DFT results

We ran r²SCAN+rVV10 on Hf0.5Zr0.5O2 in the orthorhombic Pbcn structure with 6.25% Ce substitution on the cation sublattice (epitaxial constraint: polar phase (001), biaxial strain -2%, orientation of lowest energy for this phase, 1 SQS, Hf15Zr15Ce2O64) and found that its mean net Bader charge of Ce is 2.43 e, its mean net Bader charge of Hf is 2.73 e, its mean net Bader charge of Zr is 2.70 e and its mean net Bader charge of O is -1.35 e. We ran CCSD(T)//ωB97X-D3(BJ) on gaseous AlH3(NH3) (name: amminetrihydridoaluminium) (remark: not checked against measurements) and found that its vertical IP is 10.14 eV and its first adiabatic ionization energy is 8.97 eV. When a single Cl adatom on monolayer MoS2 is calculated with rev-vdW-DF2 (remark: the same calculation in r2SCAN+rVV10 missed its lab check on barriers), the ΔE_hop, easy direction is 0.231 eV. We ran PBE0-D3(BJ) on r²SCAN+rVV10 geometries on one NO molecule in amorphous SiN:H containing 20 at.% hydrogen (modeled as Si44N62H26) (remark: not checked against measurements; the glass is a bond-switching model; the search can miss sites where the gas takes an electron or reacts; in some cells a lower site may be missing) and found that its insertion energy at the most favorable site (from the gas phase, negative when bound, median across 5 cells) is -0.05 eV. When Si substituting for Al at the metastable form of the Σ5 (310)[001] symmetric tilt grain boundary in θ-CuAl2 (one solute atom per 0.91 nm²) is calculated with RPBE (remark: not checked against measurements), the Rice-Wang change in work of separation per solute atom, solute at its most stable site on either fracture surface (negative if embrittling) is -0.16 eV. When Ti(HF)(NH)F2 adsorbed on N/Ti-terminated TiN(100) is calculated with optB88-vdW//rev-vdW-DF2 (remark: the same calculation in rev-vdW-DF2 missed its lab check; some starts fell apart, so it may be short-lived), the energy of formation from Ti(s), HF(g), NH3(g) and H2(g) is -5.94 eV. When O on the P site in zinc-blende boron phosphide (net charge -1, off-centre O in the optimised geometry) is calculated with DFT (r2SCAN), the interatomic distance from O to each of its 2 nearest B among the neighbours of O and of its original site is 1.47 angstrom, the longitudinal force constant between O and each of the 2 nearest B atoms neighboring it or its starting site is 11.9 eV/Å², the d(O–B) for the 3rd–4th closest B atoms among the neighbours of O and of its original site is 2.56 angstrom and the O–B stretching force constant for the 3rd to 4th nearest B among the neighbors of O and of its initial site is -0.3 eV/Å². We ran DFT (LDA) on ZnO:Mg (16.7 cat%), layered hexagonal structure with the layers fixed flat (wz (0001) in-plane lattice, ε_∥ = 0%, 1 SQS, Zn40Mg8O48) (remark: not checked against measurements) and found that its film energy relative to the wurtzite-type film is 239.2 meV per formula unit. When a tungsten disilicide(110) slab (I4/mmm) (axes: 3.2 × 3.2 × 7.9 Å) is calculated with RPBE//rev-vdW-DF2 (remark: not checked against measurements), the surface energy per unit area is 2.1 J/m^2. When the band of the Si-O stretch of OH bonded to Si (mixed with the bend of OH bonded to Si; motion of the slab's own bonds; 2 modes per cell) at the reacting site before the step Mo(CO)6 → Mo(CO)5* + CO on low-cristobalite SiO2(101) (single-silanol coverage: 4.9 nm⁻²) (simulation cell of 1.6 nm²) is calculated with DFT-PBEsol (remark: such values missed their lab check in r2SCAN+rVV10), the harmonic freq. (intensity-weighted avg.) is 892 cm-1. We ran ωB97M-V//ωB97X-D3(BJ) on the gas-phase dissociation InMe(OMe)⁺ → InMe⁺ + OCH3 (remark: not checked against measurements) and found that its energy change on dissociation at 0 K is 2.63 eV. We ran HSE06 ΔSCF on r²SCAN+rVV10 geometries on a Sb atom (bonded to 3 O) of gaseous triethoxoantimony (Sb(OEt)3) (molecule in isolation) (remark: its lab check passed, but lacked some of these elements) and found that its Sb 3d5/2 chemical shift referenced to the antimony atom bonded to 3 H in the free SbH3 molecule is 0.49 eV. When Ta substituting for one Pt atom at a depth of 2.3 Å in Pt(111) is calculated with rev-vdW-DF2 (remark: this method missed its lab check on pure metals), the formation energy of substitutional Ta on the Pt site (referenced to the elemental solids) is -3.93 eV and the E_segr from a like site at 4.6 Å depth to this site (negative if exothermic) is -0.31 eV. We ran harmonic transition-state theory on rev-vdW-DF2 on the reaction Ir(EtCp)* + H* → Ir* + EtCpH* on Ir(211) (EtCpH: 1-ethylcyclopentadiene) (remark: this method missed its lab check on barriers; the saddle is only one stage's, and another may be higher; DFT didn't follow the whole path) and found that its base-10 logarithm of the per-site forward rate constant in s⁻¹ at 200 °C and unit coverages is -2.1, its base-10 logarithm of the per-site forward rate constant in s⁻¹ at 300 °C and unit coverages is 0.6, its base-10 logarithm of the per-site forward rate constant in s⁻¹ at 400 °C and unit coverages is 2.6 and its common logarithm of the rate constant of the back reaction in s⁻¹ per site, at 300 °C and unit coverages is 4.9. When SiH2Cl2 adsorbed on Si-terminated C54-TiSi2(111) is calculated with r²SCAN+rVV10//rev-vdW-DF2 (remark: the same calculation in rev-vdW-DF2 missed its lab check; some starts fell apart, so it may be short-lived), the ΔE_ads (negative for stable adsorption) is -0.47 eV and the ΔE_f (vs. HCl(g), SiH4(g), H2(g)) is -2.13 eV. We ran B3LYP-D4/C-PCM with 12 explicit outer waters on aqueous [CoCl3(OH)]²⁻ (tetrahedral, quartet) and found that its average bond distance r(Co–Cl) is 2.338 angstrom, its average Co–OH bond length is 1.941 angstrom, its number of hydrogen bonds accepted from the solute by outer-shell water molecules is 1 and its total number of HBs accepted from the outer solvating waters is 8. We ran RPBE on rescaled r²SCAN geometries on the substitutional Si-F pair (both on Cu sites) in copper (Fm-3m) (108-atom host supercell) (remark: not checked against measurements; only an order of magnitude, with no vibrational entropy) and found that its log10 of the equilibrium association constant K = [XY]/([X][Y]) in dilute solution at 100 °C (pair and free-solute concentrations per host atom) is 1.3 and its log10 of the equilibrium association constant K = [XY]/([X][Y]) in dilute solution at 400 °C (pair and free-solute concentrations per host atom) is 0.8. We ran optB88-vdW//rev-vdW-DF2 on SiCl3N(CH3)2_ad → SiCl2N(CH3)2_ad + Cl_ad on IrSi (011) (Si-terminated, axes b < a < c) (remark: not checked against measurements) and found that its reaction energy E_rxn, non-interacting separate adsorbates is -1.82 eV. When methoxo(methyl)bis(methylcyclopentadienyl)hafnium adsorbed on a full inhibitor layer of butylphosphonic acid (bound by BuPO3H2 → PC4H10O3* + ½ H2; 5.7 per nm²), less one molecule per cell, on Ru(0001) (clean surface) (supercell area of 1.57 nm²) is calculated with transition-state theory on rev-vdW-DF2//r²SCAN+rVV10 (remark: not checked against measurements; the reference layer relaxed to a lower form; with estimated vibrations), the activation energy of non-dissociative desorption at 250 °C (Arrhenius) is 0.61 eV, the log10 of the molecular desorption rate constant in s⁻¹ at 150 °C is 11.4 and the log10 of the molecular desorption rate constant in s⁻¹ at 250 °C is 12.9. We ran ωB97M-V/SMD//B3LYP-D4 with 12 explicit outer waters on aqueous [MoO2(C6H5O3)(OH)(H2O)] (octahedral, singlet, ligand bound by 1 carbonyl O and 1 phenolic O; ligand, in any protonation state: maltolate) and found that its total IAO charge on the outer water molecules is 0.09 e. We ran hybrid DFT (HSE06) on an N dangling bond (backed by three Ga) with O in place of the N near the interface of Al2SiO5 on GaN(0001) (1.2 Å deep in GaN, interface 2, N-face (000-1) GaN/Al2SiO5) (remark: one site in one model; not checked against measurements) and found that its passivation reaction energy (negative if exothermic) exchanging atoms with O2 molecules and N2 molecules (Fermi level at mid-gap of GaN) is -4.36 eV. We ran r²SCAN + transition-state theory with r²SCAN vibrations on Rh2Si (Pnma) (Rh-rich by 0.2 at.%) (remark: this method missed its lab check on diffusion in compounds; a lower path may exist) and found that its E_a of the net-transport (non-tracer) diffusivity of Si along b at 300 °C is 2.97 eV, its log10 of the mass-transport (non-tracer) diffusion coefficient of Si along the b axis in cm²/s at 100 °C is -43.7, its log10 of the mass-transport (non-tracer) diffusion coefficient of Si along the b axis in cm²/s at 300 °C is -30.0, its log10 of the mass-transport (non-tracer) diffusion coefficient of Si along the b axis in cm²/s at 400 °C is -26.1, its pre-exponential factor of the net-transport (non-tracer) diffusion coefficient of Si along the b axis is 0.0001 cm²/s and its activation volume for net-transport (non-tracer) diffusion of Si along the b axis is 0.90 atomic volumes. We ran DFT (r2SCAN) on an O atom (bonded to 1 Ga and 2 Zn; 2.81 Å from the defect) at an O vacancy (charge 0; the missing O was bonded to 1 Ga and 2 Zn; nearest metals Zn at 1.6 Å, Ga at 1.6 Å, Zn at 2.2 Å, Zn at 2.6 Å and Ga at 3.3 Å) in amorphous mixed oxide of indium, gallium and zinc in the atomic proportions 1:3:6 (remark: not checked against measurements; a learned potential made the glass; with the core hole its sign may differ) and found that its O 1s binding energy shift without final-state effects, relative to the O average in the defect-free film is -0.77 eV and its O 1s BE shift (initial state only, same atom, defective minus pristine) is 0.10 eV. We ran DD-PBE0 on HSE06 geometries on B on the Hf site in baddeleyite-type hafnia (charge 0, spin 1/2, about C1 symmetry, nucleus: Hf with 7 O at 2.03 to 2.23 Å, 2.23 Å from the atom with the most spin) (remark: the isotropic part lacks core polarization) and found that its isotropic hyperfine coupling constant of ¹⁷⁷Hf is -10.5 MHz and its dipolar ¹⁷⁷Hf hyperfine coupling constant T (A∥ = a_iso + 2T) is -0.69 MHz. When the N–vacancy complex (N_{O}–V_{Al}) in alpha-aluminum oxide (charge -3, spin 1/2, about C1 symmetry, nucleus: N with 3 Al at 1.82 to 1.89 Å, part of the defect and with the most spin) is calculated with r²SCAN on HSE06 geometries (remark: in a test radical the isotropic part was over 25% off the all-electron value), the isotropic ¹⁴N hfcc is 47.6 MHz and the ¹⁴N anisotropic hyperfine constant b (A∥ = a + 2b) is 40.3 MHz. We ran ωB97M-V/C-PCM//B3LYP-D4 on the aqueous reaction H2O + Si(OH)3(OBF(OH)) → BF(OH)2 + Si(OH)4 (undissociated molecules at 1 mol/L in pure water, no explicit solvent) (remark: checked against only a few measurements) and found that its Δ_rG(25 °C) is -7.7 kJ mol⁻¹. We ran r²SCAN+rVV10 on calcium- and titanium-codoped wurtzite AlN, with 8.33% and 8.33% of cation sites occupied, respectively ((0001) growth plane, -3% biaxial strain, disorder represented by a single quasi-random Al40Ca4Ti4N48 supercell) (remark: not checked against measurements) and found that its unit-cell dimension a is 3.085 angstrom and its unit-cell parameter c is 5.132 angstrom. When RhCl* → Rh* + Cl* on Rh(111) is calculated with harmonic transition-state theory on RPBE//rev-vdW-DF2, the log10(k_f/s⁻¹) at 200 °C is 9.2, the log10(k_f/s⁻¹) at 300 °C is 9.7, the log10(k_f/s⁻¹) at 400 °C is 10.2 and the common logarithm of the rate constant of the back reaction in s⁻¹ per site, at 300 °C and unit coverages is 10.7. We ran B2GP-PLYP-D3(BJ)//ωB97X-D3(BJ) on the gas-phase dissociation Ru(acac)(CO) → Ru(acac) + CO (acac: acetylacetonato) (remark: not checked against measurements; a ground state's spin is unsure) and found that its BDE(0 K) is 2.69 eV. We ran TASK on interstitial H near the Si0.5Ge0.5/Si(001) heterointerface, Si0.5Ge0.5 coherent with the Si substrate (in the Si0.5Ge0.5, 8.1 Å from interface 1, relaxed at charge +1 with bonds to 1 Ge + 1 Si and at charge -1 with bonds to 1 Si) (remark: one site in one model; a metastable level in HSE06; the same calculation in HSE06 missed its lab check) and found that its (+1/0) charge transition level above the VBM of Si0.5Ge0.5 is 0.45 eV. We ran r²SCAN-D4/SMD//B3LYP-D4 on silicon oxidation by aqueous H2O2 in the cluster approximation (Si-Si bond of Si(SiH3)2(OH)-SiH3) (multistep oxidation in 1 M etchant with 3 extra explicit solvent waters) (remark: this method missed its lab check; in ωB97M-V/SMD it lies below a neighboring minimum, so is no barrier from that side) and found that its first transition-state free energy with respect to infinitely separated reactants (silicon–oxygen bond formation and hydrogen transfer, 25 °C) is 63.3 kJ mol⁻¹. When Fe on C's site in 4H-SiC (P63mc) (on the 2a site with 4 Si neighbours at a mean 1.89 Å) is calculated with r²SCAN with HSE06 band edges (remark: a charge may not be stable; this method missed its lab check), the lowest thermodynamically stable charge state is -2 e.